crystal & case & theory & remark & result \\
\hline
amorphous SiO2 with 4.1 OH per nm² & etch step (*O)3SiF + HF(g) + HF(g) → (*O)2SiF2 + *OH + HF(g) (HF breaking the Si-O back bond, with a second HF as the proton's relay), at a site where one Si atom starts bonded to F at 1.59, O at 1.60, O at 1.62, O at 1.63 Å, 1.45 nm² cell & rev-vdW-DF2//r2SCAN+rVV10 & not checked against measurements; one patch of a glass that a learned potential made; one site of one small amorphous model; the reference surface relaxed to a lower form; the surface is metastable, as it has a lower form & coadsorption energy of the two molecules before reaction (negative = bound) -1.17 eV; energy of reaction between the separated reactants and the separated products -1.02 eV; ΔE (separated reactants → separated products, best site) -1.52 eV; energy of the adsorbed products relative to the separated reactants, before desorption -1.45 eV \\
β-Si$_{3}$N$_{4}$(0001) (NH$_{2}$: 6.0 nm⁻², NH: 6.0 nm⁻²) & etch step (*N)2(*NH)Si(OH) + HF(g) + H2O(g) → (*N)2SiF(OH)···*NH2 + H2O(g) (HF adding across the Si-N back bond (to *NH), with H2O as the proton's relay), computational cell spanning 1.50 nm² in the surface plane & HSE06-D3(BJ)//r2SCAN+rVV10 with a ωB97M-V cluster correction & not checked against measurements; a proton is already shared or passed in the adsorbed state & coadsorption energy E$_{coads}$ of both reactant molecules (negative = bound) -1.12 eV \\
slab of Si(100)-(2×1) with one NH$_{2}$ and one H bonded to every dimer, NH$_{2}$ lining one side of the row and H the other & etch step (*Si)2(*SiH)Si(NH2) + HF(g) + H2O(g) → (*Si)(*SiH)SiF(NH2) + *SiH + H2O(g) (HF breaking the Si-Si back bond, with H2O as the proton's relay), computational cell spanning 1.18 nm² in the surface plane & HSE06-D3(BJ)//r2SCAN+rVV10 with a ωB97M-V cluster correction & not checked against measurements & coadsorption energy E$_{coads}$ of both reactant molecules (negative = bound) -1.28 eV \\